First-principles data

Formula; Space group; Theory; Remark; Result
MoSn3S7Se; P3m1; r2SCAN+rVV10; -; "mass per unit volume 4.727 g/cm3; mean NN distance 2.544 Å; unit-cell parameter a 3.592 Å; lattice constant c 23.75 Å; avg. NN distance at the Mo site (6 neighbors) 2.484 Å"
hexagonal MnIn; P6/mmm, #191; SevenNet-0 (machine-learned potential); without LO-TO splitting; ω_max(Γ) 242 cm^-1